Simulation summary

With LAK on r²SCAN geometries, we obtain for an O atom (bonded to 2 Ga and 2 Zn; 3.35 Å from the defect) at interstitial H (charge +1; as a hydroxyl; nearest metals Zn at 2.4 Å, Zn at 2.4 Å, Zn at 2.6 Å, Ga at 2.8 Å and Zn at 2.8 Å) in amorphous In-Ga-Zn oxide (In:Ga:Zn = 1:3:6) (remark: such values missed their lab check; a learned potential made the glass; includes a lasting rearrangement of the glass) a ¹⁷O quadrupole coupling constant (C_Q) of 2.58 MHz. Calculations on MgZnO2 (Pmc21) with Ga on 12.5% of the Mg sites (2.6×10²¹ cm⁻³) (ordered alloy, periodic array of neutral dopants, at the undoped r2SCAN lattice, no spin-orbit coupling) with HSE06 on r²SCAN geometries (remark: not checked against measurements) yield a v_doped/v_undoped (band velocity at the Fermi surface, supercell folding corrected) of 1.04, a Bloch character of the unfolded band at the Fermi energy of 93 %, a site-projected band weight on Ga (Fermi surface) of 7.0 % and a projected weight of the undoped band on the atom to be replaced, at the Fermi surface of 1.1 %. With HSE06 ΔSCF, we obtain for a Si atom (bonded to 3 O at 1.61 to 1.64 Å and 1 Si at 2.39 Å; 1.2 Å from the defect's centre; 3.3 Å into the amorphous SiO2 from the interface) at an O vacancy (charge 0; 2.7 Å into the amorphous SiO2 from the interface) in a stack of compressively strained SiO₂/Si(001) (1.5% biaxial) (remark: atoms' shifts narrowly missed their lab check; one small model of the interface; the frozen core made Si's shifts 12% too large in test molecules; includes this model's interface dipole) a Si 2p BE shift (zero at the mean line inside defect-free Si) of 3.14 eV. Calculations on an O atom (bonded to 1 In, 1 Ga and 2 Zn; 3.43 Å from the defect) at an O vacancy holding one H (charge -1; as H on metal; the missing O was bonded to 2 In and 1 Zn; nearest metals In at 1.8 Å, In at 1.9 Å, Zn at 2.2 Å, Ga at 2.8 Å and Ga at 3.0 Å) in amorphous InGaZnO₄ with LAK on r²SCAN geometries (remark: such values missed their lab check; a learned potential made the glass; the structure isn't a minimum in HSE06; it may ionize in a larger cell; metals trap two of the electrons, and in HSE06 such forms are almost never as stable as charge +1) yield a ¹⁷O quadrupole coupling constant (C_Q) of -1.84 MHz. With HSE06, we obtain for a silicon-for-germanium substitution next to a gallium-for-germanium substitution (Si_{Ge}–Ga_{Ge}) in rutile GeO₂ (space group P4₂/mnm) (charge 0, spin 1/2, about Cs symmetry, nucleus: Ga with 6 O at 1.89 to 2.08 Å, part of the defect, 2.08 Å from the atom with the most spin) a ⁶⁹Ga quadrupolar coupling constant C_Q of 15.2 MHz, an asymmetry of the EFG tensor of 0.57, a local spin population from Voronoi analysis of -0.005 electrons, a s-orbital spin population in the atom's PAW sphere of -0.002 electrons, a p-orbital spin population in the atom's PAW sphere of -0.004 electrons and a d-orbital spin population in the atom's PAW sphere of -0.001 electrons. Calculations on Be on Ga's site next to a vacancy of N in wurtzite GaN (space group P63mc) (charge +1, spin 1/2, about C3v symmetry, nucleus: Be with 3 N at 1.71 Å, part of the defect, 3.71 Å from the atom with the most spin) with PBEsol on HSE06 geometries (remark: this charge is never the stable one) yield an A_iso(⁹Be) of -0.03 MHz, a ⁹Be dipolar HFC constant A_dip (A∥ = A_iso + 2A_dip) of -0.29 MHz, an e²qQ/h (⁹Be) of 2.07 MHz and a local spin population from Voronoi analysis of 0.032 electrons. Calculations on a potassium-for-gallium substitution (K_{Ga}) in corundum-type Ga₂O₃ with DD-RSH-CAM (remark: a further charge may be stable) yield a maximum stable charge state of 1 e and a lower end of the stable charge-state range of -2 e. With r2SCAN, we obtain for a Zn atom (bonded to 4 O; 3.77 Å from the defect) at an O vacancy holding one H (charge +1; as H on metal; the missing O was bonded to 2 In and 2 Zn; nearest metals Zn at 1.7 Å, In at 2.0 Å, In at 2.6 Å, Zn at 2.8 Å and Zn at 3.0 Å) in amorphous In-Ga-Zn oxide (In:Ga:Zn = 5:1:6) (remark: such values missed their lab check; a learned potential made the glass; the sign means little, as η is near 1) a ⁶⁷Zn C_Q of -11.9 MHz and an asymmetry η_Q of the quadrupole coupling tensor of 0.90. Calculations on an ordered monolayer of the carboxylic acid C12H25NO2 (R-COOH → RCOO* + H*, R = 11-aminoundecyl, H* on a surface anion) on pristine (001) facet of monoclinic-phase HfO₂ (packing density 2.53 molecules/nm², 2 per supercell) with optB88-vdW on rev-vdW-DF2 geometries (remark: this kind of calculation missed its lab check; such changes were mostly too negative; the surface may rebuild to a lower form; includes a rearrangement of the surface) yield a coating-induced vacuum level shift without band bending of -1.45 eV. Calculations on a bismuth-for-silicon substitution (Bi_{Si}) in Si₂N₂O (space group Cmc2₁) (spin-polarized, total moment 0 μB at charge state +1 and 1 μB at charge state 0) with HSE06 yield an ε(1+/0) − E_v of 1.90 eV and an E_c − ε(1+/0) of 4.70 eV. Calculations on a Ga atom (bonded to 4 O; 3.14 Å from the defect) at an O vacancy with one H 4.3 Å away (charge +1; as H on metal; the missing O was bonded to 1 In and 2 Ga; the metals nearest to the vacant site are Ga at 1.9 Å, In at 2.0 Å, Ga at 2.3 Å, In at 2.9 Å and Ga at 3.5 Å) in amorphous indium gallium oxide with an atomic In:Ga ratio of 1:2 with HSE06 on r²SCAN geometries (remark: such values missed their lab check; a learned potential made the glass; the sign means little, as η is near 1) yield a ⁷¹Ga quadrupole coupling constant (C_Q) of -13.7 MHz. Calculations on the band of the rock of CH3 bonded to C (mixed with the rock of CH2 bonded to C and N; the 3rd highest in wavenumber of 3 such; 2 modes per cell) at the reacting site after the step N-H* + Hf(NEtMe)4 → N-Hf(NEtMe)3* + HNEtMe on α-cristobalite SiO₂(101) slab bearing 4.9 NH₂ per square nanometer of surface (in-plane cell area of 1.6 nm²) with PBEsol (remark: not checked against measurements; one of several forms of this termination; the product may have lower forms; rough, from few k-points) yield an I_IR per cell (in-plane, x + y) of 2.6 km/mol.